Calculated properties

Calculations on rhombohedral Mg8N4HF3 (R-3m) with HSE06 yield a ΔHf of -1.49 eV atom⁻¹.
With TM, we obtain for Z-phase CrTaN (remark: doubtful: it includes the strain energy of another functional's geometry) a ΔHf of -0.83 eV atom⁻¹.
Calculations on orthorhombic TaCs2BrCl3I2 (Fmm2) with PBEsol yield a ΔHf of -1.49 eV atom⁻¹.
With LDA, we obtain for orthorhombic Hg2MgS3 (Imm2) a ΔHf of -0.65 eV atom⁻¹.
Calculations on trigonal Ni3IrSe8 (P-3m1) with PBEsol (remark: doubtful: it includes the strain energy of another functional's geometry) yield a ΔHf of -0.29 eV atom⁻¹.
With BEEF-vdW, we obtain for tetragonal Ag8ZrHfSc10 (I4/mmm) (remark: doubtful: it includes the strain energy of another functional's geometry) a ΔHf of -0.17 eV atom⁻¹.
With vdW-DF-C09, we obtain for monoclinic CdLiKO2 (C2/m) a ΔHf of -1.57 eV atom⁻¹.
With r²SCAN, we obtain for orthorhombic AgRb2Br3Cl (Amm2) a ΔHf of -1.43 eV atom⁻¹.
With HSE06, we obtain for tetragonal Ga3CuPd4Sr2 (P-4m2) (remark: doubtful: it includes the strain energy of another functional's geometry) a ΔHf of -0.73 eV atom⁻¹.
With PBEsol, we obtain for tetragonal SnRh3 (I4/mmm) a ΔHf of -0.26 eV atom⁻¹.
With PBEsol, we obtain for Ga4Al2PSb2As3 (P1) a ΔHf of -0.25 eV atom⁻¹.
With r²SCAN, we obtain for K2TeIBr3 (Fmm2) a ΔHf of -1.32 eV atom⁻¹.
Calculations on Ti7Rh (Immm) with PET-OMAD-S (machine-learned potential) yield a ΔHf of -0.22 eV atom⁻¹.
With PBEsol, we obtain for Pd20Ag3Au (I4/mmm) a ΔHf of -0.01 eV atom⁻¹.
With PET-MAD-S 1.6+D3(BJ) (machine-learned potential), we obtain for FrKCl2 (R-3m) a ΔHf of -2.22 eV atom⁻¹.
Calculations on tetragonal ScGe2TaO8 (I-4m2) with PBEsol yield a ΔHf of -2.46 eV atom⁻¹.
Calculations on tetragonal Ni4IrSc5 (P4/mmm) with r²SCAN yield a ΔHf of -0.62 eV atom⁻¹.
With r2SCAN+D3(BJ), we obtain for monoclinic Zr3HfS8 (Cm) a ΔHf of -1.87 eV atom⁻¹.
Calculations on cubic La4O (Pm-3m) with PBEsol yield a ΔHf of -1.17 eV atom⁻¹.
With PET-OMat-S+D3(BJ) (machine-learned potential), we obtain for Cs3Ag3AsP (R3m) a ΔHf of -0.30 eV atom⁻¹.
With r²SCAN, we obtain for monoclinic Al4CdSb2As2Se (Pm) (remark: doubtful: it includes the strain energy of another functional's geometry) a ΔHf of -0.48 eV atom⁻¹.
Calculations on Ir2Ni12CuAg (Cmmm) with MACE-MPA-0 (machine-learned potential) yield a ΔHf of 0.09 eV atom⁻¹.
With r²SCAN, we obtain for trigonal Zn2CdS2Te (P3m1) a ΔHf of -0.74 eV atom⁻¹.
Calculations on hexagonal Zn3Pd2Sc (P6/mmm) with PET-MAD-S 1.6 (machine-learned potential) yield a ΔHf of -0.60 eV atom⁻¹.
Calculations on RbCaBrI2 (P21/m) with r²SCAN yield a ΔHf of -2.06 eV atom⁻¹.
With PET-MAD-S 1.6 (machine-learned potential), we obtain for tetragonal PdRh2La2 (P4/mbm) a ΔHf of -0.74 eV atom⁻¹.
With vdW-DF2, we obtain for tetragonal Ga5As4Sb (I-4) (remark: doubtful: it includes the strain energy of another functional's geometry) a ΔHf of -0.21 eV atom⁻¹.
With PBEsol, we obtain for monoclinic Mo2P3As (Cm) a ΔHf of -0.55 eV atom⁻¹.
With PBEsol, we obtain for rhombohedral AlGa3B3N7 (R3m) a ΔHf of -0.66 eV atom⁻¹.
Calculations on orthorhombic CdCu2SiS4 (Pmn21) with HSE06 yield a ΔHf of -0.65 eV atom⁻¹.
With r2SCAN+D3(BJ), we obtain for monoclinic Pt3VS4Se4 (Pm) a ΔHf of -0.57 eV atom⁻¹.
With r²SCAN, we obtain for tetragonal Nb2La2O5S2 (I4/mmm) a ΔHf of -2.88 eV atom⁻¹.